HSE predicts that MnFe2Co4Ni2 intermetallic (P3m1) (using the MnFe2Co4Pd2 cell parameters) has a net spin moment of 2.13 μB/atom.